Crystal & Space group & Functional & Effective mass of electrons [mₑ] \\
\hline
BiSbSTeSe & Cm, monoclinic & BEEF-vdW & 0.17 \\
LaSeF & R-3m, rhombohedral & TASK & 1.10 \\
Ba4SrN2S2 & C2/m, monoclinic & HSE06 & 0.35 \\
ordered Zn0.2Cd0.8Se & I-4, tetragonal & r²SCAN & 0.10 \\
Na2AgI3 & Immm, orthorhombic & r²SCAN & 0.28 \\
ordered Mg0.625Cd0.125Zn0.25O & P4/mmm, tetragonal & LMBJ & 0.46 \\
RbMgCuSe2 & Cmme & MS-B86bl & 0.47 \\
ordered Cs0.25K0.25Na0.5C & Pmm2, orthorhombic & r²SCAN & 0.98 \\
CaAgGaTe3 & Cm, monoclinic & HLE16 & 0.34 \\
CdHe2HfF6 & Fm-3m & r²SCAN & 0.80 \\
BaBi2O6 & P-31m, trigonal & r²SCAN & 0.46 \\
La3AsO6 & R-3 & r²SCAN+D3(BJ)-ATM & 1.69 \\